Calculated properties

At the the study of doping limits (r2SCAN, against HSE06's band edges) level, SrCu2SiS4 (P3_121) shows a p-type dopability limit above the valence band edge of -0.09 eV and an upper limit of the Fermi level under n-type doping, measured down from the CBM of 1.93 eV.
At the RPBE level, the (010) facet of La2NiSi2 (Cmcm) (remark: on (010)) shows a RPBE activation energy for N2 dissociation from the gas phase of 0.00 eV.